First-principles data

When an O atom (neighbours Ga at 1.90 Å (which has 4 O), Zn at 1.97 Å (4 O), Zn at 2.03 Å (3 O), In at 2.17 Å (5 O); 2.61 Å from the defect) at an O vacancy (charge 0; the missing O was bonded to 1 Ga and 3 Zn; nearest metals Ga at 1.6 Å, Zn at 1.7 Å, Zn at 1.8 Å, Zn at 2.7 Å and Zn at 3.0 Å) in non-crystalline In–Ga–Zn oxide with [In]:[Ga]:[Zn] = 1:3:6 is calculated with HSE06 on r²SCAN geometries (remark: such values missed their lab check; a learned potential made the glass), the ¹⁷O C_Q is 2.24 MHz and the EFG tensor asymmetry is 0.06.
When one impact of a neutral 50 eV Ar atom on a-SiO$_{2}$ with F (reconstructed) (incident at 30° from the normal, on a line that passes 1.22 Å from F at the top and 0.88 Å from O 3.1 Å below the top, slab at 0 K, depths below the host's highest atom, negative above it) is calculated with r²SCAN molecular dynamics (remark: one trajectory, not a mean; a learned potential made the glass), the projectile depth after 199 fs is -1.89 Å.
We ran RPBE+D4 on Al diffusion in bulk Cu (remark: the same calculation in r2SCAN missed its lab check) and found that its substitutional aluminum energy relative to the most stable aluminum state there is 0.00 eV and its ΔE(Al_Cu–V_Cu) vs. the lowest-energy Al configuration there is 1.66 eV.
We ran HSE06-D3(BJ)//r²SCAN+rVV10 with a ωB97M-V cluster correction on the etch step (*N)2SiF2 + HF(g) + HF(g) → (*N)SiF3 + *NH + HF(g) (HF breaking the Si-N back bond, with a second HF as the proton's relay; once the site has reacted with 1 HF) on β-Si$_{3}$N$_{4}$(10$\bar{1}$0) surface with 4.5 NH$_{2}$ groups and 4.5 NH groups per nm² (1.32 nm² cell) (remark: r2SCAN+rVV10 missed its lab check on barriers; a higher saddle may lie on the way; a proton is already shared or passed in the adsorbed state) and found that its energy barrier from the adsorbed reactants to the transition state is 2.07 eV.
When Pd on Hf's site in monoclinic HfO2 (P21/c) (charge +2, spin 1, about C1 symmetry, nucleus: Hf with 7 O at 2.02 to 2.28 Å, 4.11 Å from the atom with the most spin) is calculated with r²SCAN on HSE06 geometries, the net spin within the atom's Voronoi cell is -0.011 electrons.
We ran optB88-vdW//rev-vdW-DF2 on Al(CH3CH(CH2)CH3)2Cp adsorbed on Al-terminated NiAl(100) (remark: the same calculation in rev-vdW-DF2 missed its lab check; a bond is so stretched that an adsorbate may be little more than its pieces; an adsorbate's ring lies on the surface, and has nearly left its metal) and found that its energy of formation from gaseous Al(CH$_{3}$CH(CH$_{2}$)CH$_{3}$)2Cp is -3.08 eV and its E$_{form}$ (ref. Al(s), CH$_{4}$(g), H$_{2}$(g)) is 7.58 eV.
When the formation of the [Ge(C$_{6}$H$_{4}$O$_{2}$)$_{2}$(OH)(H$_{2}$O)]⁻ anion by H⁺ release from aqueous [Ge(C$_{6}$H$_{4}$O$_{2}$)$_{2}$(H$_{2}$O)$_{2}$] (ligand, in any protonation state: catecholate) is calculated with ωB97M-V/SMD//B3LYP-D4 with 12 explicit outer waters (remark: this method missed its lab check; the method's mean absolute error on like measurements is 1.6 log units), the acid dissociation constant (pKa) at 25 °C is 1.3 and the standard Gibbs free energy change for the reaction at 25 °C is 7.5 kJ/mol.
We ran DD-r²SCAN on substitutional Sc on the Al site (ScAl) in rhombohedral perovskite LaAlO$_{3}$ (in its lowest form at each charge) (remark: rough, as the host's stress is far from linear; not checked against measurements) and found that its defect relaxation volume in charge state +1 at E$_{F}$ = E$_{VBM}$ is 13.5 Å^3 and its relaxation volume for q = +1, E$_{F}$ at the CBM is 12.2 Å^3.
When a surface Al atom (bonded to 4 O and F, and to O of the adsorbate; 1.7 Å below the adsorbate-free surface's top heavy atom) beside intact adsorbed hexafluoroacetylacetone (enol) on amorphous Al$_{2}$O$_{3}$ surface at a coverage of 7.2 F atoms per nm² (coverage 0.90 per nm²) is calculated with r²SCAN on r²SCAN+rVV10 geometries (remark: one small patch, and a learned potential made the glass; the surface is metastable, as it has a lower form), the Bader charge on Al in the ground state is 2.53 e and the Bader charge on core-ionised Al, counting the hole's positive charge is 3.00 e.
When the reaction O-H* + Sn(NMe2)4 → O-Sn(NMe2)3* + HNMe2 (first ligand exchange) on hydroxylated wurtzite ZnO(10-10), with 3.0 terminal OH, 3.0 bridging OH and 3.0 H2O per nm² (1.34 nm² cell) is calculated with HSE06-D3(BJ)//r²SCAN+rVV10 (remark: not checked against measurements), the reactant adsorption energy (negative if bound) is -1.22 eV, the reaction energy after desorption of the gaseous product, relative to the separated reactants is -1.07 eV, the E(separated products, best site found) − E(separated reactants) is -1.26 eV, the reaction energy excluding product desorption (separated reactants to adsorbed products) is -1.29 eV and the energy cost of desorbing the gaseous product from the surface is 0.22 eV.
When H_i in the interfacial region of HfSiO$_{4}$ on Si(001) (6.8 Å into the amorphous HfSiO4 from interface 1, the upper (001) face of Si against HfSiO4, bonded to 1 O at charge +1, bonded to 1 Hf at charge -1) is calculated with HSE06 (remark: one site in one model; shallow levels aren't counted), the equilibrium charge state at E$_{F}$ = E$_{VBM}$ of Si is 1 e and the equilibrium charge state at E$_{F}$ = E$_{C}$ in Si is -1 e.
We ran PBEsol on Ar segregated to the coincidence interface between Mo(110) and body-centered cubic Ta(110) (one solute atom per 0.63 nm², matched at 9:8 surface cells, rotated by 19.5°, Ta strained by 1.1% and 1.1%) (remark: not checked against measurements; an idealized interface, with no sites tried inside the Ta; an atom of the conductor has entered the other material) and found that its minimum segregation energy over all sites, relative to a substitutional site in bulk Mo (negative if bound) is -1.09 eV.
When interstitial Co in zinc-blende GaSb (F-43m) is calculated with r²SCAN+rVV10 (remark: a lower state may be missing), the unpaired-spin count for q = +1 is 2, the unpaired-spin count for q = 0 is 1, the μ_Co in the PAW sphere at defect charge state q = +1 is 1.86 μB and the μ_Co in the PAW sphere at defect charge state q = 0 is 1.22 μB.
When substitutional B on the Ga site next to substitutional Zn on the Ga site (BGa–ZnGa) in GaN (charge -1) is calculated with r2SCAN, the net Bader charge of one nitrogen atom located 3.4 Å from the centre of the defect is -1.60 e, the mean QTAIM charge q(Ga) of 2 atoms 3.6 Å from the centre of the defect is 1.61 e, the net Bader charge of one nitrogen atom located 3.6 Å from the centre of the defect is -1.61 e, the mean QTAIM charge q(Ga) of 3 atoms 4.1 Å from the centre of the defect is 1.60 e and the net Bader charge of one gallium atom located 4.2 Å from the centre of the defect is 1.61 e.
When an O atom (neighbours In at 2.07 Å (which has 5 O), In at 2.13 Å (6 O), In at 2.14 Å (5 O)) in indium gallium oxide (amorphous, 3 In per 1 Ga) (defect-free, quenched sample 8) is calculated with HSE06 ΔSCF on r²SCAN geometries (remark: not checked against measurements; a learned potential made the glass), the O 1s core-level binding energy shift relative to the O average in the defect-free film is -0.26 eV.
When dissolved Zn in IrSi (Pnma) (rich limits set by the pure elements or spontaneous vacancies, ignoring other compounds) is calculated with optB86b-vdW on r²SCAN geometries (remark: not checked against measurements), the equilibrium activation energy for diffusion by the interstitial mechanism, relative to its most stable site (Ir-rich limit) is 2.12 eV and the equilibrium activation energy for diffusion by the interstitial mechanism, relative to its most stable site (Si-rich limit) is 2.88 eV.
When a Ga atom (with a share of the trapped electrons; neighbours O at 1.85, 1.90 and 2.00 Å; nearest metal In at 2.61 Å; 2.61 Å from the defect) at interstitial H (charge -1; as a hydroxyl; nearest metals Ga at 2.3 Å, Ga at 2.4 Å, Ga at 2.6 Å, Ga at 2.7 Å and Ga at 2.8 Å) in non-crystalline In–Ga–Zn oxide with [In]:[Ga]:[Zn] = 1:4:1 is calculated with r2SCAN (remark: not checked against measurements; a learned potential made the glass; metals trap two of the electrons, and in HSE06 such forms are almost never as stable as charge +1; includes a lasting rearrangement of the glass; without the cell's charged background, about 0.2 eV higher per unit of positive charge; with the core hole its sign may differ), the Ga 1s binding energy shift in the initial-state approximation, relative to the Ga mean in the pristine film is 0.04 eV and the Ga 1s binding energy shift in the initial-state approximation, relative to the same atom without the defect is -0.20 eV.
We ran r²SCAN-D4/SMD//B3LYP-D4 on HCl-mediated Ga–Sb bond scission in the GaSb model cluster GaCl$_{2}$(H$_{2}$O)-SbH$_{2}$ in water (3 further explicit waters, etchant at 1 mol/L, its parts already together, a path on which the metal first binds the new group) (remark: this method missed its lab check; the vibrations don't confirm a saddle; includes the metal's uptake of water; the metal may hold too few waters) and found that its free energy of the third transition state (Ga-Sb bond breaking) with respect to the isolated reactants at 25 °C is 41.1 kJ/mol.
We ran harmonic transition-state theory on RPBE//rev-vdW-DF2 on the surface reaction MoF6* + SiI3* → MoF5* + SiFI3* on an Mo/Si-terminated (110) slab of tetragonal MoSi2 (remark: the path may rise further; only an estimate, as no saddle converged) and found that its 200 °C forward rate constant per site at unit coverages, log10(k/s⁻¹) is 4.0, its 300 °C forward rate constant per site at unit coverages, log10(k/s⁻¹) is 5.6, its 400 °C forward rate constant per site at unit coverages, log10(k/s⁻¹) is 6.7 and its log10 of the reverse rate coefficient in s⁻¹ per surface site at 300 °C, for unit coverages of the reacting species is -5.6.
When a substitutional Au impurity next to a substitutional Sb impurity (AuSi–SbSi) in Si (charge 0, spin 1, about C3v symmetry, nucleus: Si with 3 Si at 2.33 to 2.35 Å and 1 Sb at 2.53 Å, 4.17 Å from the atom with the most spin, mean of 3 alike) is calculated with r²SCAN on HSE06 geometries (remark: the ground state is unsure), the net spin within the atom's Voronoi cell is 0.018 electrons.
We ran PBEsol ΔSCF on r²SCAN+rVV10 geometries on an N atom (in C4H12HfN2; bonded to 2 C and Hf) of the adsorbed product of the step O-H* + O-Hf(NMe2)3* → (O)2Hf(NMe2)2* + HNMe2 (earlier: Hf(NMe2)4 binds at O-H and loses NMe2 as HNMe2) on OH-terminated amorphous InGaZnO$_{4}$ (6.9 OH nm⁻²) (coverage 0.86 per nm²) (remark: not checked against measurements; one small patch, and a learned potential made the glass; the surface is metastable, as it has a lower form; the product may have lower forms) and found that its core-level shift (CLS) of N 1s referenced to the N atom with 2 C and one Hf as nearest neighbors in an isolated Hf(NMe2)4 molecule is -0.72 eV.
When a single Cr adatom on the Pt(100) surface is calculated with PBEsol (remark: the same calculation in r2SCAN+rVV10 missed its lab check on metal adatoms), the energy change on adsorbing an isolated atom on the surface (negative if bound) is -4.775 eV.
We ran TASK on r²SCAN geometries on α-Ga$_{2}$O$_{3}$ in space group R-3c with Ta on 1.56% of its Ga sites, N(Ta) = 6.5×10²⁰ cm⁻³ (periodic array of neutral dopants, at the undoped r2SCAN lattice, site symmetry 1, no spin-orbit coupling) (remark: not checked against measurements; another form is close in energy, and other methods may prefer it; one dopant per cell can't show mixed charge states; dopant states pin the Fermi level, so the carrier count is an estimate) and found that its number of delocalised electrons contributed per dopant is 0.85.
When the SiH(CH$_{3}$)(NH$_{2}$)$_{2}$ + NH$_{3}$ → SiH(NH$_{2}$)$_{3}$ + CH$_{4}$ protolysis transition state in the gas phase (singlet path) is calculated with ωB97X-D3(BJ), the magnitude of the imaginary wavenumber is 1327 cm-1, the Si–H distance for the extra bond between the two reactants is 1.92 Å, the Mayer bond index of the additional Si–H bond joining the two reactants is 0.14 and the sum of Hirshfeld atomic charges Σq over the fragment from reactant 1 is -0.18 e.
We ran r²SCAN+rVV10 on the reaction N(surface) + 1/2 O2(g) → O(surface) + 1/2 N2(g) on initially bare NbN(100) with 2.6 N per 100 Å² replaced by O (0.78 nm² cell) (remark: not checked against measurements; a rebuilt layer, which a real surface needn't reach) and found that its ΔE$_{r}$ averaged over coverage from 0 to this value is -1.84 eV.
We ran PBEsol on HSE06 geometries on substitutional Ag on the Si site (AgSi) in 4H-SiC (4H polytype, charge 0, spin 3/2, on the hexagonal site of Si, about C3v symmetry, nucleus: Si with 4 C at 1.88 to 1.89 Å, 6.18 Å from the atom with the most spin, mean of 3 alike) and found that its net spin within the atom's Voronoi cell is 0.005 electrons.
We ran r²SCAN ΔSCF on r²SCAN+rVV10 geometries on an N atom (bonded to 2 C and Hf, and to Ge of the surface; one of 2 alike) of intact adsorbed Hf(NMe2)4 on bare Ge(100), with buckled dimers (p(2×2)) (coverage 0.78 per nm²) (remark: its lab check passed, but had no case like this) and found that its binding energy E$_{b}$ of the nitrogen 1s level with respect to the vacuum level of the surface without adsorbates (calibrated to one measured line) is 403.74 eV.
We ran DD-r²SCAN on substitutional Sc on the Zr site next to substitutional Ta on the Zr site (ScZr–TaZr) in baddeleyite (ZrO$_{2}$) (in its lowest form at each charge) (remark: not checked against measurements) and found that its defect relaxation volume in charge state +1 at E$_{F}$ = E$_{VBM}$ is -6.0 Å^3 and its relaxation volume for q = +1, E$_{F}$ at the CBM is -5.7 Å^3.
When an ordered monolayer of the phosphonic acid C18H39O3P (R-PO(OH)2 → RPO3H* + H*, R = octadecyl, H* on a surface anion) on bare tetragonal SrTiO3(001), TiO2-ended (3.3 molecules per nm², 1 per cell) is calculated with optB88-vdW on rev-vdW-DF2 geometries (remark: not checked against measurements), the per-molecule reaction energy ΔE$_{r}$ (from the uncoated surface and gaseous reactant, ΔE$_{r}$ < 0 favorable) is -5.35 eV.
When a Ga atom (bonded to 4 O at 1.82 to 1.88 Å) in gallium zinc oxide (amorphous, 1 Ga per 5 Zn) (defect-free, quenched sample 5) is calculated with r2SCAN (remark: such values missed their lab check; a learned potential made the glass), the C_Q(⁷¹Ga) is 11.1 MHz and the EFG tensor asymmetry is 0.75.
We ran ωB97X-D3(BJ) on the RhCl3 + PH3 → Rh(PH2)Cl2 + HCl protolysis transition state in the gas phase (singlet path) and found that its H-Cl distance (forming bond) is 1.51 Å and its Mayer bond order of the forming H-Cl bond is 0.52.
When substitutional O on the N site next to substitutional O on the N site (ON–ON) in AlN (charge +1, spin 1/2, about Cs symmetry, nucleus: Al with 4 N at 1.88 to 1.90 Å, 5.3 Å from the atom with the most spin) is calculated with HSE06 (remark: this charge is never the stable one), the ²⁷Al quadrupolar coupling constant is -1.60 MHz, the asymmetry parameter of the electric-field-gradient (EFG) tensor is 0.84, the net spin within the atom's Voronoi cell is 0.013 electrons, the l = 0 projected spin population in the atom's PAW sphere is 0.004 electrons, the p-projected spin magnetization within the atom's PAW sphere is 0.004 electrons and the d-projected spin magnetization within the atom's PAW sphere is 0.001 electrons.